Calculated properties

| formula | system | functional | remark | work function [eV] |
|---|---|---|---|---|
| ZrMn₂Ge₂ | film with its surfaces parallel to the (100) planes, about 8 Å thick, orientation given in the ordered crystal's axes, with iron in place of the outermost manganese | DFT (r2SCAN) | doubtful | 4.45 |
| Pt3Zn2 | (0001) film, about 11 Å thick ({111} on the underlying cubic axes) | hybrid DFT (HSE06) | doubtful | 5.09 |